DFT results

NbWMo$_{14}$ (P4/mmm)
functional: r2SCAN meta-GGA
electronic density of states N(E$_{F}$) with SO coupling: 0.45 per eV per atom

MgSe (I4/m)
functional: r2SCAN+rVV10
cell volume per atom: 31 Å³/atom